Calculated properties

hybrid DFT (HSE06) gives K substituting for Cs in Cs2PdI2Cl4 (I4/mmm) (1 in 8) (remark: doubtful: it includes the strain energy of another functional's geometry) an energy of substitution of 0.40 eV.

DFT (LDA) predicts that the point defect Se_Te (3-fold site) in AgTe₃I (Pmna) (site fraction 1/24) (remark: doubtful: it includes the strain energy of another functional's geometry) has an energy of substitution of -0.07 eV.

hybrid DFT (HSE06) gives the point defect Si_Ge (next to 2 Ge, 5 Hf and 4 Mo) in Hf₅Mo₅Ge₆ (P321) (site fraction 1/12) (remark: doubtful: it includes the strain energy of another functional's geometry) an energy of substitution of -0.43 eV.

DFT (r2SCAN) predicts that the point defect Ru_Ga in zincblende GaN (F4̄3m) (site fraction 1/16) has an energy of substitution of 4.82 eV.

DFT (r2SCAN) gives the point defect Ag_Pd in Ti₃Pd (Pm3̄n) (site fraction 1/8) an energy of substitution of 1.45 eV.

DFT (r2SCAN) predicts that the point defect Nb_Ba in Ba₂BiTaO₆ (R3̄) (site fraction 1/6) has an energy of substitution of 3.78 eV.

r²SCAN+rVV10 predicts that the point defect Mg_Si (9-fold site) in Nb₅Si₃ (Fmmm) (site fraction 1/12) has an energy of substitution of 3.42 eV.

MACE-MPA-0 (machine-learned potential) gives the point defect Au_Rh in BaRh₃B₂ (P6/mmm) (site fraction 1/18) an energy of substitution of 1.06 eV.

DFT (r2SCAN) gives the point defect Ge_Sb (site 1 of 3) in Ga₇P₂As₂Sb₃ (Cm) (site fraction 1/9) an energy of substitution of 0.23 eV.

DFT (PBEsol) gives the point defect Ni_Ir in Hf₂MnIr (Fm3̄m) (site fraction 1/8) an energy of substitution of 1.45 eV.

DFT (r2SCAN) gives Ge substituting for P (next to 1 Ga and 3 In) in In5Ga2P2As5 (Cm) (1 in 6) an energy of substitution of 1.64 eV.

hybrid DFT (HSE06) predicts that the point defect Cl_Se in CdInAlSe₄ (I4̄) (site fraction 1/20) (remark: doubtful: it includes the strain energy of another functional's geometry) has an energy of substitution of 0.59 eV.

DFT (PBEsol) gives the point defect Fe_Pt (site 3 of 3) in TiVPt₃Si₅ (P3m1) (site fraction 1/9) an energy of substitution of -0.37 eV.

r²SCAN+rVV10 gives the point defect La_Sr in Sr₂CaZn₃Sn₄ (C222) (site fraction 1/6) (remark: doubtful: it includes the strain energy of another functional's geometry) an energy of substitution of -0.31 eV.

DFT (PBEsol) predicts that Co substituting for Ge in TaGe2 (P3212) (1 in 18) has an energy of substitution of 0.72 eV.

DFT (r2SCAN) gives As substituting for Al (next to 2 Al and 10 Pt) in Pt5Al3 (Pbam) (1 in 12) an energy of substitution of 3.05 eV.

DFT (PBEsol) predicts that the point defect Ta_Co in CoSn₂ (I4/mcm) (site fraction 1/8) has an energy of substitution of 0.69 eV.

optB86b-vdW predicts that the point defect Ir_Au (next to 10 Au and 2 Sn) in zeta′-Au₅Sn (site fraction 1/20) (remark: doubtful: it includes the strain energy of another functional's geometry) has an energy of substitution of 1.02 eV.

hybrid DFT (HSE06) predicts that Sn substituting for Ti in D022 TiAl3 (I4/mmm) (1 in 9) has an energy of substitution of 3.32 eV.

DFT (PBEsol) gives Sn substituting for Sb in CdAlSbSe (R3m) (1 in 16) an energy of substitution of 1.28 eV.

DFT (LDA) gives the point defect Ag_In in In₂S₃ (R3̄c) (site fraction 1/16) (remark: doubtful: it includes the strain energy of another functional's geometry) an energy of substitution of 2.75 eV.

optB88-vdW predicts that the point defect Co_Ni (site 1 of 2) in G-phase Ti₆Ni₇Al₁₆ (site fraction 1/7) (remark: doubtful: it includes the strain energy of another functional's geometry) has an energy of substitution of -0.06 eV.

DFT (PBEsol) predicts that the point defect Na_Zr in Zr₂V₃Cr (R3̄m) (site fraction 1/8) has an energy of substitution of 3.63 eV.

PET-OMat-S (machine-learned potential) predicts that the point defect Cu_Pd (next to 1 Te) in Pd₁₃Te₃ (Fd3̄m) (site fraction 1/26) has an energy of substitution of 0.29 eV.

optB88-vdW gives the point defect Zn_Ga in Ca₂Cu₃Ga₂ (C2/m) (site fraction 1/8) (remark: doubtful: it includes the strain energy of another functional's geometry) an energy of substitution of 0.25 eV.

PET-OMat-S (machine-learned potential) predicts that the point defect Cu_Ti in Ti₂C (I4₁/amd) (site fraction 1/16) has an energy of substitution of 2.35 eV.

DFT (r2SCAN) predicts that the point defect Hg_Zn in ZnSnAsSb (Cc) (site fraction 1/8) has an energy of substitution of 0.74 eV.

DFT (LDA) predicts that In substituting for Hg in MgHgZn2S4 (I-42m) (1 in 4) (remark: doubtful: it includes the strain energy of another functional's geometry) has an energy of substitution of 0.41 eV.

WC gives Sb substituting for Si in MgCu2SiS4 (Pmn21) (1 in 4) (remark: doubtful: it includes the strain energy of another functional's geometry) an energy of substitution of 2.73 eV.

DFT (PBEsol) predicts that the point defect C_N (site 2 of 2) in ScTi₅N₆ (C2/m) (site fraction 1/24) has an energy of substitution of 1.95 eV.

PET-OMat-S (machine-learned potential) gives the point defect Cu_Ga (6-fold site) in Ca₂Ga₂O₅ (Ima2) (site fraction 1/8) an energy of substitution of 3.59 eV.

DFT (PBEsol) gives the point defect Si_B (site 2 of 4) in B₃P₂As (Pmm2) (site fraction 1/12) an energy of substitution of 2.00 eV.